Within r2SCAN+rVV10, Mo$_3$Se$_4$Te$_2$ [#8] is found to have a net magnetic moment μ of 0.0 μ_B/atom. Within r2SCAN, FeRuSi$_2$ (iron ruthenium silicide) [#225] is found to have a net magnetic moment μ of 0.0 μ_B/atom. Within r2SCAN, RhSbO4 [Cmmm] is found to have a net magnetic moment μ of 0.0 μ_B/atom. Within r2SCAN, AgHgInS$_3$SeZn [#1] is found to have a net magnetic moment μ of 0.0 μ_B/atom. Within r2SCAN+rVV10, BF$_6$NO [#1] is found to have a net magnetic moment μ of 0.0 μ_B/atom. Within r2SCAN, CdGa$_2$P$_4$Si [#82] is found to have a net magnetic moment μ of 0.0 μ_B/atom. Within r2SCAN, NaBeB3O6 [Pna21] is found to have a net magnetic moment μ of 0.0 μ_B/atom. Sr$_3$Cu$_2$O$_6$ (strontium copper oxide) [#65] was studied in HSE06+D3, where its net magnetic moment μ equals 0.0 μ_B/atom. Within r2SCAN+U, MnPtO$_4$ (manganese platinum oxide) [#43] is found to have a net magnetic moment μ of 0.0 μ_B/atom. Within r2SCAN, B$_6$BeSiZr$_4$ [#187] is found to have a net magnetic moment μ of 0.0 μ_B/atom. Within r2SCAN, HfZr3N4 [P-3m1] is found to have a net magnetic moment μ of 0.0 μ_B/atom. Within r2SCAN, the Fe-Co-Ga compound Fe$_4$CoGa$_2$ [#166] is found to have a net magnetic moment μ of 1.6 μ_B/atom.